Computed values

electron-induced dipolar dissociation of gaseous GaF<sub>3</sub> into F⁻ and GaF<sub>2</sub>⁺
functional: ωB97M-V//ωB97X-D3(BJ)
remark: not checked against measurements
thermodynamic threshold (T = 0 K): 11.00 eV

ZrBr + O⁻ channel of DEA to gaseous ZrOBr
functional: CCSD(T)//ωB97X-D3(BJ)
remark: not checked against measurements; some of this molecule's thresholds have a large triples correction; a ground state's spin is unsure
thermodynamic threshold (T = 0 K): 6.69 eV

gas-phase ion-pair formation e⁻ + ZnH(NMe2) → Zn(NMe2)⁺ + H⁻ + e⁻
functional: CCSD(T)//ωB97X-D3(BJ)
remark: not checked against measurements
thermodynamic threshold (T = 0 K): 10.18 eV

gas-phase dissociative ionization e⁻ + Si(tBu)Cl3 → SiCl3 + tBu⁺ + 2 e⁻
functional: r2SCAN-D4//ωB97X-D3(BJ)
remark: not checked against measurements
thermodynamic threshold (T = 0 K): 10.01 eV